Calculated properties

| Crystal | Space group | System | Theory | Remark | ω_max(Γ) [1/cm] |
|---|---|---|---|---|---|
| NbMoS3Se | P3m1 | +1.5% uniaxial strain along [11-20], other dimensions held | GFN1-xTB (tight binding) | doubtful: it relaxed to a cell whose proportions differ from the given one's by over 8%; without LO-TO splitting | 362 |
| monoclinic pentalithium gallate (Li5GaO4) | P2/m | - | SevenNet-l3i5 (machine-learned potential) | without LO-TO splitting | 633 |
| L12 FePd3 | - | biaxially strained by +3% in the (110) plane | r2SCAN | without LO-TO splitting | 227 |
| trigonal ordered InP0.5As0.25Sb0.25 | P3m1 | - | HSE06 | without LO-TO splitting | 326 |
| stannite Cu2ZnGeS4 | I-42m | -1.5% biaxial strain in the (001) plane, other dimensions held | HSE06 | without LO-TO splitting | 403 |
| tetragonal CdIn2SiN4 | I-42m | - | LDA | without LO-TO splitting | 784 |
| LiIn2AlCl6 | Fm-3m | - | SevenNet-0 (machine-learned potential) | without LO-TO splitting | 316 |
| monoclinic ordered MgS0.6Se0.4 | Cm | (001) plane strained biaxially by +2.4%, remaining dimensions unchanged | r2SCAN | without LO-TO splitting | 346 |